Computed values

## GaN in the flat-layer P6_3/mmc-type hexagonal structure (planarity imposed), with Zn on 25% and Ge on 25% of cation sites, fully relaxed Ga$_{24}$Zn$_{12}$Ge$_{12}$N$_{48}$ supercell, one special quasi-random structure
HSE06 on r2SCAN+rVV10 geometries results
remark: not checked against measurements
valence band top measured from that of the wurtzite phase, using anion alignment: 0.18 eV
conduction-band offset relative to the wurtzite phase, aligned at the anions: -0.16 eV

## ZB GaN containing 16.7% calcium and 8.33% niobium (cation basis), fully relaxed Ga$_{36}$Ca$_8$Nb$_4$N$_{48}$ supercell, one special quasi-random structure
HSE06 on r2SCAN+rVV10 geometries results
remark: not checked against measurements
valence band top measured from that of the wurtzite phase, using anion alignment: 0.48 eV
conduction-band offset relative to the wurtzite phase, aligned at the anions: -0.33 eV

## NaCl-type Al$_{0.67}$Sc$_{0.33}$N with 8.33% Zn and 8.33% Hf substitution on the cation sublattice, fully relaxed Al$_{24}$Sc$_{16}$Hf$_4$Zn$_4$N$_{48}$ supercell, one special quasi-random structure
HSE06 on r2SCAN+rVV10 geometries results
remark: not checked against measurements
valence band top measured from that of the wurtzite phase, using anion alignment: 1.01 eV
conduction-band offset relative to the wurtzite phase, aligned at the anions: -0.79 eV

## AlN, layered hexagonal, buckling suppressed by constraint, Nd dopant on 4.17% of cation sites, fully relaxed Al$_{46}$Nd$_2$N$_{48}$ supercell, one special quasi-random structure
HSE06 on r2SCAN+rVV10 geometries results
remark: not checked against measurements; 4f levels left out
valence band top measured from that of the wurtzite phase, using anion alignment: 1.06 eV
conduction-band offset relative to the wurtzite phase, aligned at the anions: 0.21 eV

## Al$_{0.67}$Sc$_{0.33}$N in the flat-layer P6_3/mmc-type hexagonal structure (planarity imposed), with Ca on 8.33% and Hf on 8.33% of cation sites, fully relaxed Al$_{24}$Sc$_{16}$Hf$_4$Ca$_4$N$_{48}$ supercell, one special quasi-random structure
HSE06 on r2SCAN+rVV10 geometries results
remark: not checked against measurements
valence band top measured from that of the wurtzite phase, using anion alignment: 0.56 eV
conduction-band offset relative to the wurtzite phase, aligned at the anions: -0.49 eV

## GaN in the flat-layer P6_3/mmc-type hexagonal structure (planarity imposed), with Zn on 12.5% and Sn on 12.5% of cation sites, fully relaxed Ga$_{36}$Zn$_6$Sn$_6$N$_{48}$ supercell, one special quasi-random structure
HSE06 on r2SCAN+rVV10 geometries results
remark: not checked against measurements
valence band top measured from that of the wurtzite phase, using anion alignment: 0.19 eV
conduction-band offset relative to the wurtzite phase, aligned at the anions: 0.13 eV

## Al$_{0.67}$Sc$_{0.33}$N in the flat-layer P6_3/mmc-type hexagonal structure (planarity imposed), with Zn on 2.08% and Si on 2.08% of cation sites, fully relaxed Al$_{30}$Sc$_{16}$SiZnN$_{48}$ supercell, one special quasi-random structure
HSE06 on r2SCAN+rVV10 geometries results
remark: not checked against measurements
valence band top measured from that of the wurtzite phase, using anion alignment: 0.99 eV
conduction-band offset relative to the wurtzite phase, aligned at the anions: -0.51 eV